Calculated properties

Formula, Space group, System, Functional, Remark, Result
rhombohedral bismuth telluride, -, Er replacing Bi, r2SCAN+rVV10, -, "Q_Bader(Er), q = 0 1.77 e"
rhombohedral yttrium oxyfluoride, R-3m, Er replacing Y, DFT (r2SCAN), "may be far off, from a poor partition", "Q_Bader(Er), q = 0 2.26 e; Q_Bader(Er), q = -1 2.21 e; Q_Bader(Er), q = -2 2.13 e"